Computed values

r²SCAN+D3(BJ) run on BSe (P-3m1, #164), two-dimensional (2D) nanosheet, 3-layer slab finished: cleavage energy = 0.30 J/m2
CHGNet 0.3.0+D3(BJ) (machine-learned potential) run on CdBr₂ (R-3m, #166), two-dimensional (2D) nanosheet, 4-layer slab finished: cleavage energy = 0.21 J/m2